{"compound": "V₇O₅", "space_group": "I4/mmm, #139", "method": "r2SCAN", "density [g/cm³]": 5.83, "atomization energy per atom [eV per atom]": 5.75, "DOS(E_F) [per eV per atom]": 0.40}
{"compound": "Th2Ru9B6", "space_group": "P6/mmm", "system": "no spin", "method": "r2SCAN", "density [g/cm³]": 10.18, "atomization energy per atom [eV per atom]": 6.61, "DOS(E_F) [per eV per atom]": 0.688}
{"compound": "Na2GeIrO6", "space_group": "P21/c", "method": "r2SCAN", "density [g/cm³]": 6.60, "atomization energy per atom [eV per atom]": 4.39}
{"compound": "Cs₂AuBi", "space_group": "Pmma, #51", "method": "r²SCAN+rVV10", "density [g/cm³]": 5.34, "formation energy with respect to competing phases [meV/atom]": 123, "atomization energy per atom [eV per atom]": 2.38}
{"compound": "MgPtSi", "space_group": "Pnma, #62", "method": "r2SCAN", "density [g/cm³]": 8.56, "atomization energy per atom [eV per atom]": 4.79, "DOS(E_F) [per eV per atom]": 0.27}
{"compound": "NaHS", "space_group": "P2₁/m, #11", "method": "r2SCAN", "density [g/cm³]": 1.83, "atomization energy per atom [eV per atom]": 2.93, "expt.": "NaHS (rhombohedral, R-3m): density = 1.79 g/cm³"}
{"compound": "GdAuAl₃", "space_group": "I4mm, #107", "method": "r2SCAN", "density [g/cm³]": 7.36, "formation energy with respect to competing phases [meV/atom]": -32, "atomization energy per atom [eV per atom]": 4.29, "DOS(E_F) [per eV per atom]": 0.23}
{"compound": "Si₂O₃(OH)₂·3H₂O", "space_group": "P1, #1", "method": "r²SCAN+rVV10", "density [g/cm³]": 1.68, "atomization energy per atom [eV per atom]": 4.54}
{"compound": "MgTh₂N₃I", "space_group": "P3̄m1, #164", "method": "r²SCAN+rVV10", "density [g/cm³]": 7.95, "formation energy with respect to competing phases [meV/atom]": 116, "atomization energy per atom [eV per atom]": 5.97}
{"compound": "V3Re3FeSi", "space_group": "R3m", "method": "r2SCAN", "density [g/cm³]": 12.64, "atomization energy per atom [eV per atom]": 6.10, "DOS(E_F) [per eV per atom]": 0.318}
{"compound": "LiBa2B5O10", "space_group": "P21/m", "method": "r2SCAN", "density [g/cm³]": 3.93, "formation energy with respect to competing phases [meV/atom]": -21, "atomization energy per atom [eV per atom]": 6.46}
{"compound": "BaU₂O₇", "space_group": "I4/mmm, #139", "method": "r2SCAN", "density [g/cm³]": 8.12, "formation energy with respect to competing phases [meV/atom]": 143, "atomization energy per atom [eV per atom]": 6.52}
{"compound": "H₃Br₃O₂", "space_group": "P1, #1", "method": "optB86b-vdW", "density [g/cm³]": 2.75, "formation energy with respect to competing phases [meV/atom]": 89}
{"compound": "MgAu₂Ga", "space_group": "P6₃/mmc, #194", "method": "r2SCAN", "density [g/cm³]": 11.20, "formation energy with respect to competing phases [meV/atom]": -24, "atomization energy per atom [eV per atom]": 3.29, "DOS(E_F) [per eV per atom]": 0.21}
{"compound": "alpha-MoCl₃", "space_group": "C2/m, #12", "method": "r2SCAN", "density [g/cm³]": 3.37, "formation energy with respect to competing phases [meV/atom]": -79, "atomization energy per atom [eV per atom]": 3.59, "expt.": "density = 3.74 g/cm³ (α)"}
{"compound": "Ca₃Mg", "space_group": "P4/mmm, #123", "method": "r2SCAN", "density [g/cm³]": 1.61, "formation energy with respect to competing phases [meV/atom]": 15, "atomization energy per atom [eV per atom]": 2.02, "DOS(E_F) [per eV per atom]": 1.02}